When the beryllium-carbon pair (Be_Al–C_N) in wurtzite AlN (space group P6_3mc) (charge +1, spin 1/2, about Cs symmetry, nucleus: Al with 4 N at 1.87 to 2.02 Å, 3.0 Å from the atom with the most spin, mean of 2 alike) is calculated with DD-PBE0 on HSE06 geometries (remark: this charge is never the stable one; the isotropic part lacks core polarization), the isotropic ²⁷Al hyperfine coupling a is 31.7 MHz and the axial ²⁷Al hyperfine coupling b (A∥ = a + 2b) is 3.82 MHz.
When a vanadium-for-aluminum substitution in α-Al2O3 (charge -1, spin 3/2, about C3 symmetry, nucleus: Al with 6 O at 1.88 to 1.96 Å, 2.63 Å from the atom with the most spin) is calculated with PBEsol on HSE06 geometries (remark: the isotropic part lacks core polarization), the isotropic ²⁷Al hyperfine coupling a is -1.13 MHz and the axial ²⁷Al hyperfine coupling b (A∥ = a + 2b) is 1.03 MHz.